1. Ga6AlAs6Sb (space group Cm): DFT-PBEsol minimum first-shell distance around Ga 2.454 Å, distance from Ga to its farthest first-shell neighbor 2.619 Å
2. InGaAl2P4 (space group Cm): DFT-PBEsol minimum first-shell distance around Ga 2.350 Å, distance from Ga to its farthest first-shell neighbor 2.394 Å